Q: What does DFT-HSE06 give for As on Si's site next to Se on Si's site in diamond cubic Si in Fd-3m (net spin 0 μB at charge +1 and 1 μB at charge 0) (remark: such barriers missed their lab check, and real ones can be far lower)?
A: The Marcus barrier for electron capture in charge state +1 is 0.08 eV.

Task: estimate the DFT-HSE06 result for Pd at the Hf position (Pd_Hf) in m-HfO2 (spin magnetic moments of 0 and 1 μB in charge states 0 and -1, respectively) (remark: such barriers missed their lab check, and real ones can be far lower).
Answer: Marcus barrier for electron capture in charge state 0 0.97 eV

Task: estimate the DFT-HSE06 result for Rh at the Si position (Rh_Si) in β-Si3N4 in P6_3/m, #176 (N↑ − N↓ equivalent to 3 μB at q = -2 and 2 μB at q = -3, higher-lying local minimum at q = -3) (remark: one charge is never the lowest (negative U); such barriers missed their lab check, and real ones can be far lower).
Answer: Marcus barrier for electron capture in charge state -2 0.00 eV

Q: What does DD-r2SCAN give for B at the Si position next to a Si-site vacancy (B_Si–V_Si) in 4H-SiC (at two h-type Si lattice sites, spin moment 3 μB in the -2 charge state and 2 μB in the -3 charge state, the -3 state being metastable rather than the lowest-energy form) (remark: the spin is unsure; the pair isn't bound at some charges; such barriers missed their lab check, and real ones can be far lower)?
A: The Marcus barrier for electron capture in charge state -2 is 0.04 eV.

Q: What does DD-r2SCAN give for Ir at the Si position (Ir_Si) in alpha-quartz SiO2 (N↑ − N↓ equivalent to 2 μB at q = +1 and 3 μB at q = 0, higher-lying local minimum at q = +1) (remark: such barriers missed their lab check, and real ones can be far lower)?
A: The activation barrier for capture of a hole at charge 0, Marcus model is 0.43 eV.

Task: estimate the DD-r2SCAN result for Si at the N position (Si_N) in wurtzite GaN (spin magnetic moments of 2 and 1 μB in charge states +1 and 0, respectively) (remark: one charge is never the lowest (negative U); the same atoms are lower as another defect; such barriers missed their lab check, and real ones can be far lower).
Answer: Marcus barrier for electron capture in charge state +1 1.40 eV and activation barrier for capture of a hole at charge 0, Marcus model 0.35 eV